Computed values

r²SCAN+rVV10 gives the reaction N2H4 → NHNH2* + H* (dissociative adsorption) on bare WO3(001) slab of the monoclinic polymorph (slab model with a 1.08 nm² lateral cell) (remark: charge probably enters the slab's conduction band, so it's sensitive to the k-mesh and method) a length of the new H-O bond in the product of 0.99 Å and a length of the new N-W bond in the product of 2.41 Å.